Computed values

Ag2MnV2Se6 in C2/m / r²SCAN / Fermi-level DOS projected onto Ag 4d orbitals (per eV per Ag atom): 0.006 / Fermi-level DOS projected onto Mn 3d orbitals (per eV per Mn atom): 0.011 / Fermi-level DOS projected onto V 3d orbitals (per eV per V atom): 0.32 / Fermi-level DOS projected onto Se 4p orbitals (per eV per Se atom): 0.057
Zr4GeTe5 in C2/m / HSE / calculated band gap E_g: 0.00 eV
CaLa5S6 in C2/m / r2SCAN+rVV10 / plasma energy ħω_p: 3.98 eV / r.m.s. Fermi speed: 5.82 ×10⁵ m/s / ρ·λ: 18.9 ×10⁻¹⁶ Ω m² / minimum unscreened plasma frequency: 3.79 eV / maximum plasma frequency: 4.22 eV / best-axis ρλ: 17.1 ×10⁻¹⁶ Ω m²
C32H20Cu2Mo4N4O17 in P-1 / HSE / calculated minimum direct energy gap: 3.32 eV
Hf5SnSb2 in I4/mcm / r²SCAN / Fermi-level DOS including spin-orbit effects: 0.62 per eV per atom
C15H17N5S2 in P-1 / r2SCAN+rVV10 / cell volume per atom: 9.5 Å³/atom
BaNiSi in Pnma / r²SCAN / average volume of barium atoms by Bader partitioning: 28.6 Å^3 / average volume of nickel atoms by Bader partitioning: 18.4 Å^3 / average volume of silicon atoms by Bader partitioning: 26.9 Å^3
Ni3Ti-type TiPt3 / r²SCAN / maximum ρλ over the transport axes: 92.3 ×10⁻¹⁶ Ω m²